Compound; Space group; System; Functional; Result
rhombohedral Pd₃NiS; R-3c; (11-23)-oriented surface, NM calculation; r2SCAN; work function 5.07 eV
Fe2MoO6; P21/c; -; r²SCAN+U; theoretical least direct gap 2.53 eV
monoclinic Sn₃O₅; P2₁/c; -; r²SCAN+rVV10; net moment 0.00 μB per atom
triclinic Zr₃Se₅; P-1; NM calculation; r²SCAN+rVV10; volume 24.1 Å³ per atom